Calculated properties

Within r2SCAN+rVV10, a 6-atom Ru cluster on the bare m-ZrO2(-111) surface (lowest form found, unreacted with the surface) (remark: this method missed its lab check; rests on an intact structure that is metastable against reacting with the surface; the program warned about an electronic state) is found to have a −E_form per atom of the adsorbed cluster, relative to isolated adatoms (positive = stable) of 1.69 eV and an energy required to detach a single atom from the cluster onto the bare surface as an isolated adatom of 2.12 eV.

Within r2SCAN+rVV10, a 4-atom Ni cluster on the bare m-HfO2(-111) surface (lowest form found, unreacted with the surface) (remark: this method missed its lab check; rests on an intact structure that is metastable against reacting with the surface) is found to have a −E_form per atom of the adsorbed cluster, relative to isolated adatoms (positive = stable) of 1.01 eV and an energy required to detach a single atom from the cluster onto the bare surface as an isolated adatom of 1.38 eV.

Within PBEsol, a 3-atom Rh cluster on TiN(111), with a full layer of O in the places of the next N, and H on one O in three (lowest form found, unreacted with the surface) (remark: the same calculation in r2SCAN+rVV10 missed its lab check; rests on an intact structure that is metastable against reacting with the surface; an idealized termination) is found to have a −E_form per atom of the adsorbed cluster, relative to isolated adatoms (positive = stable) of 0.82 eV, an energy required to detach a single atom from the cluster onto the bare surface as an isolated adatom of 1.68 eV, a formation energy per metal atom (reference: bulk metal) of 3.35 eV and a cluster binding energy per atom with respect to atoms in vacuum (> 0 if bound) of 3.33 eV.

2-atom W nucleus on a Cu(100) substrate (lowest form found, unreacted with the surface) was studied in RPBE (remark: the same calculation in r2SCAN+rVV10 missed its lab check), where its −E_form per atom of the adsorbed cluster, relative to isolated adatoms (positive = stable) equals 1.60 eV, its energy required to detach a single atom from the cluster onto the bare surface as an isolated adatom equals 3.20 eV, its formation energy per metal atom (reference: bulk metal) equals 3.08 eV and its cluster binding energy per atom with respect to atoms in vacuum (> 0 if bound) equals 4.58 eV.